Simulation summary

CoPtCu₅ (space group Cm) / DFT (LDA) / magnetization M: 0.21 μ_B/atom
Sc₂RuSn (space group P4/mmm) / r2SCAN+SOC / computed band-gap energy: 0.00 eV